First-principles data

ZnAc2O4 (I4/mmm) by r2SCAN+SOC => computed minimum direct band gap 3.293 eV
Sc2S2Se (R-3m) by DFT (LDA) => computed minimum direct band gap 2.061 eV
magnesium boron nitride (Mg3BN3) (P63/mmc) by DFT-HSE06 => computed minimum direct band gap 2.598 eV
InAlS2Se (Cmc21), (010) plane strained biaxially by +3%, remaining dimensions unchanged by rev-vdW-DF2 => computed minimum direct band gap 1.218 eV